Computed values

PBEsol run on AgSn in #87 finished: density of states within about 0.2 eV of the Fermi level = 0.387 states/eV per atom
r2SCAN run on Ca3PtGa3Sn2 in #189 finished: density of states within about 0.2 eV of the Fermi level = 0.292 states/eV per atom